[DFT (PBE)] trigonal ordered Ga0.75Al0.25N (P3m1), V_N^0 (site 3 of 4), 32-atom cell, from the pure elements: ΔEf = 5.01 eV
[rVV10] trigonal Pt4O4SeS3 (P3m1), atomically thin sheet, 1 layer (remark: doubtful): ionization potential (IP) = 5.50 eV
[PBE+D3(BJ)] monoclinic ordered WS1.25Se0.75 (Pm), V_W^0 (site 2 of 4), 24-atom cell, from the pure elements: ΔEf = 4.81 eV
[DFT (PBE)] rhombohedral InGaPSb (R3m), (11-20) surface, 6.4 Å film: ionization potential (IP) = 4.88 eV
[WC] cubic Ca6AsNSb2 (Fm-3m) (remark: doubtful: the cell and its end members may not have kept one structure): mixing energy relative to Ca3NSb and Ca3AsSb in the Pm-3m structure = -14.26 meV/atom
[PBE+D3(BJ)] monoclinic Cd6Te3SSe2 (Cm): average volume per atom = 31.3 A^3/atom
[MACE-MPA-0 (machine-learned potential)] tetragonal TiCrN2 (P4/mmm), (110) surface, 6.2 Å film: surface formation energy = 1.13 J/m2
[r2SCAN meta-GGA] monoclinic Fe3Co2Ni7 (P2/m): average distance between Fe and its 12 nearest neighbours = 2.487 Å
[HSE06@PBE] trigonal aluminum(III) oxide (P3_121), (0001) surface, 8.3 Å film: ionization potential (IP) = 8.35 eV
[DFT (PBE)] triclinic MgP2Mo2O10 (P1), V_P^0 (site 1 of 2), 30-atom cell: total magnetization of the cell = 3 μB
[PBE+D3(BJ)] SiGeCO2 (C2221): bulk modulus = 69 GPa
[DFT (PBE)] orthorhombic hafnium germanate (Cmmm), Si_Ge, 1 in 4: substitution energy = -2.36 eV
[DFT (PBEsol)] monoclinic Pt3PdSi4 (Pm), Pd_Si^0 (site 3 of 4), 32-atom cell: density of states N(E) averaged over approximately EF ± 0.4 eV = 0.216 states/eV per atom
[DFT-LDA] Mg4CdCuO6 (P2/m): lattice parameter a = 5.261 Å, lattice parameter b = 2.962 Å, lattice constant c = 7.539 Å
[PET-MAD-S 1.6 (machine-learned potential)] anti-K2NiF4-type Ca4P2O, (100) surface, 6.8 Å film: surface formation energy = 1.14 J/m2
[DFT (PBE)] L10 NiPt (P4/mmm), (110) surface, 5.8 Å film: surface formation energy = 2.05 J/m2
[PBE+D3] AlB2N2P (Imm2): density of states N(E) averaged over approximately EF ± 0.2 eV = 0.092 states/eV per atom
[DFT (PBEsol)] trigonal InGa2P3 (P3m1), Sn_Ga (site 1 of 2), 1 in 8 (remark: doubtful): substitution energy = 1.36 eV
[PBE0@PBE] LaBN2 (P-1), C substituting for N (site 5 of 6), 1 in 12: calculated E_gap (HOMO-LUMO) = 2.322 eV, total magnetization of the cell = 1 μB, max. atomic spin moment ms = 0.202 μB
[r2SCAN meta-GGA] hexagonal Ag2O (P-3m1), Cd substituting for Ag, 1 in 18: lattice parameter a = 3.180 Å, lattice constant c = 4.907 Å, mean dopant-site bond length (CN = 3) = 2.238 Å, per-atom volume change ΔV/V0 = 0.700 %
[PET-MAD-S 1.6 (machine-learned potential)] orthorhombic Hf2TiWSi8 (C222): ΔEf = -0.40 eV atom⁻¹
[DFT-LDA] rhombohedral ordered Mg0.5Zn0.5Se (R3m), (11-20) surface, 12.4 Å film: ionization potential (IP) = 6.00 eV
[PET-OMat-S (machine-learned potential)] tetragonal TiCoNiAl (P4mm): ΔEf = -0.52 eV atom⁻¹
[rev-vdW-DF2] monoclinic Pt3TeS3Se2 (Cm), Fe_Pt (next to 3 S, 1 Se and 2 Te), 1 in 9: lattice parameter a = 11.72 Å, lattice parameter b = 3.715 Å, lattice constant c = 8.089 Å, mean dopant-site bond length (CN = 6) = 2.397 Å, per-atom volume change ΔV/V0 = -1.399 %
[PBE+D3(BJ)] wurtzite boron monophosphide (P6_3mc), (11-20) surface, 7.9 Å film: ionization potential (IP) = 5.62 eV
[PBE+D3(BJ)] trigonal ordered Sn0.75Ge0.25Se2 (P-3m1), vanadium incorporated on the Sn sublattice (site 1 of 2), 1 in 9: substitution energy = -0.47 eV
[SevenNet-0 (machine-learned potential)] orthorhombic SnPbZrTiO6 (Pmm2): frequency of the highest optical mode at Γ in the computed cell = 762.0 cm⁻¹
[HSE06@PBE] GaAlAs2 (Cm), (010) surface, 8.0 Å film: calculated bandgap = 2.26 eV
[r2SCAN meta-GGA] CdZnSe2 (P3m1), As substituting for Se (next to 3 Cd and 1 Zn), 1 in 18: total magnetization of the cell = 1 μB, max. atomic spin moment ms = 0.227 μB
[DFT (PBE)] Zn6P3ICl2, atomically thin sheet (remark: doubtful): CBM depth below vacuum = 3.43 eV
[optB88-vdW] orthorhombic ordered Sn0.125Si0.375Ge0.5 (Pmm2), Si_Sn^0, 32-atom cell, from the pure elements: ΔEf = -0.16 eV
[rev-vdW-DF2] monoclinic ordered AlP0.75As0.25 (Cm), (010) surface, 5.9 Å film: CBM depth below vacuum = 5.30 eV